DFT results

YMg5 (Cmmm) by MEAM (force field) => wavenumber of the lowest-lying optical phonon at the Brillouin zone centre (negative if imaginary) 111.0 cm^-1
Ni3PtSr2 (R-3m), on the lattice of Sr2PtPd3 by PBEsol => wavenumber of the lowest-lying optical phonon at the Brillouin zone centre (negative if imaginary) 39.38 cm^-1